Simulation summary

crystal; symmetry; case; method; remark; Ti 2p ΔBE (initial state, defective minus perfect crystal, 2-atom average at 2.4 Å from the defect center) [eV]; Ti 2p XPS binding energy shift from the pristine host (initial-state approximation, one atom 2.6 Å away from the defect center) [eV]; Ti 2p ΔBE (initial state, defective minus perfect crystal, 2-atom average at 3.2 Å from the defect center) [eV]; Ti 2p ΔBE (initial state, defective minus perfect crystal, 2-atom average at 4.6 Å from the defect center) [eV]
anatase titanium dioxide; I4_1/amd; interstitial hydrogen atom (H_i), net charge +1 e; DFT (r2SCAN); such values missed their lab check, which had only other elements; -0.03; 0.15; 0.05; 0.14